Calculated properties

PbS₂ (lead disulfide), film, in (010) orientation,, ~10 Å thick, outermost Pb replaced by Mn
functional: LDA
density of electronic states g(E) within roughly 0.2 eV on either side of the Fermi level: 0.301 states/eV per atom
spin polarization near EF: -21.49 %
highest spin magnetic moment among all atomic sites: 4.155 μ_B

Zr₆CuTe₂ [P6̄2m]
functional: r2SCAN+SOC
density of electronic states g(E) within roughly 0.2 eV on either side of the Fermi level: 0.504 states/eV per atom

LaCr₂P₂ [I4/mmm], (101)-oriented surface, 3.6 Å thick layer
functional: rev-vdW-DF2
density of electronic states g(E) within roughly 0.2 eV on either side of the Fermi level: 0.907 states/eV per atom
spin polarization near EF: 3.00 %
highest spin magnetic moment among all atomic sites: 0.181 μ_B

K₂TcCl₆ (potassium hexachlorotechnetate(IV)), film, in (111) orientation,, ~11 Å thick, outermost K replaced by Cs
functional: r²SCAN
density of electronic states g(E) within roughly 0.2 eV on either side of the Fermi level: 1.353 states/eV per atom